Computed values

We ran a mean-field microkinetic model on optB88-vdW//rev-vdW-DF2 (worse than guessing on published processes) on thermal ALD of NbSi2 on Si-terminated NbSi2(10-12) using Nb(N(CH3)2)5 followed by Si3H8 (doses: 10 Pa for 2 s then 100 Pa for 10 s, with 5 s purges) (remark: this model missed its lab check; growth from the precursor alone may be false; the model has no sink for the precursor's carbon, so any that stays limits growth; saturation is unsure, as dense layers rebuild the surface; no growth of NbSi2, with solid SiC favoured; that may be false, as this functional puts deposition too far uphill) and found that its net number of Nb atoms deposited per unit area per cycle at 200 °C is 0.00 atoms/nm² and its net number of Si atoms deposited per unit area per cycle at 200 °C is 0.00 atoms/nm².